We ran r2SCAN meta-GGA on Sr3Mg7Ge4 (space group C2/m) and found that its resistivity × MFP, worst axis is 60.3 ×10⁻¹⁶ Ω m².